Computed values

r2SCAN+rVV10 run on pristine (110) facet of rutile-phase SnO2, etch step Br2(g) → Br (on 1 O) + Br (on 1 Sn) (Br2 breaking its Br-Br bond), in-plane cell area of 1.29 nm² (remark: may be too low, as electrons may enter the slab's coarsely sampled conduction band; sensitive to the slab's thickness) finished: scissile Br–Br bond length in the transition-state geometry = 3.05 Å